Computed values

r²SCAN gives MoSi2 (#139) (C11b structure, uniaxial tension along [001], all other stress components relaxed) a separation of the molybdenum–silicon neighbours most extended by the load at 0% applied tensile strain of 2.621 Å, a separation of the molybdenum–silicon neighbours most extended by the load at 1% applied tensile strain of 2.649 Å, a separation of the molybdenum–silicon neighbours most extended by the load at 2.5% applied tensile strain of 2.691 Å, a separation of the molybdenum–silicon neighbours most extended by the load at 5% applied tensile strain of 2.764 Å and a separation of the molybdenum–silicon neighbours most extended by the load at 7.5% applied tensile strain of 2.841 Å.